Calculated properties

## ordered Sn0.75Ge0.25F2 (C2, monoclinic)
PBEsol results
mean distance from Sn to its 4 nearest neighbours: 2.234 Å
mean distance from Ge to its 4 nearest neighbours: 2.043 Å

## ordered MgSn0.25Ge0.25Si0.5O3 (P1, triclinic)
PBEsol results
mean distance from Sn to its 4 nearest neighbours: 1.937 Å

## ordered Sn0.25Ge0.25Si0.5O2 (C2, monoclinic)
PBE results
mean distance from Sn to its 4 nearest neighbours: 1.952 Å

## ordered Ge1.5Sn1.5N4 (Pm, monoclinic)
PBEsol results
mean distance from Sn to its 4 nearest neighbours: 2.023 Å

## SnPbSi2Ge4 (Cm)
PBE results
mean distance from Sn to its 4 nearest neighbours: 2.673 Å
mean distance from Pb to its 4 nearest neighbours: 2.731 Å

## SnGeSiN4 (P21/m, monoclinic)
PBE results
mean distance from Sn to its 4 nearest neighbours: 2.028 Å

## Sn2GeSi5 (Pm)
PBE results
mean distance from Sn to its 4 nearest neighbours: 2.614 Å
mean distance from Ge to its 4 nearest neighbours: 2.502 Å

## ordered Sn0.75Si0.25SSe (P1, triclinic)
PBEsol results
mean distance from Sn to its 4 nearest neighbours: 2.496 Å

## ordered ZnGe0.5Sn0.5N2 (Pc, monoclinic)
PBE results
mean distance from Sn to its 4 nearest neighbours: 2.069 Å

## SnGe2CSi8 (C2)
r2SCAN results
mean distance from Sn to its 4 nearest neighbours: 2.492 Å
mean distance from C to its 4 nearest neighbours: 2.008 Å

## SnTiZr2N4Cl4 (Fmm2, orthorhombic)
PBE+D3(BJ) results
mean distance from Sn to its 4 nearest neighbours: 2.233 Å

## Sn2GeN4 (P21/m, monoclinic)
PBEsol results
mean distance from Sn to its 4 nearest neighbours: 2.027 Å

## ordered Sn0.5Ge4Si1.5Pb (Cm, monoclinic)
PBE results
mean distance from Sn to its 4 nearest neighbours: 2.809 Å
mean distance from Pb to its 4 nearest neighbours: 2.760 Å

## Ti4PbSnBa2O12 (Amm2, orthorhombic)
PBE results
mean distance from Sn to its 4 nearest neighbours: 2.282 Å

## ordered HfSn0.5Ge0.5SiN4 (Pm, monoclinic)
PBEsol results
mean distance from Sn to its 4 nearest neighbours: 2.029 Å
mean distance from Hf to its 4 nearest neighbours: 2.020 Å

## ordered Sn0.25Si0.25Ge0.5 (Cm, monoclinic)
PBEsol results
mean distance from Sn to its 4 nearest neighbours: 2.608 Å